DFT results

r2SCAN (Freysoldt) predicts that HfO2:Ti,Mg with a 3-fold VO beside both dopants (Δμ(O) = −2 eV) (remark: Fermi level 2 eV below the conduction edge) has a formation energy of 1.72 eV.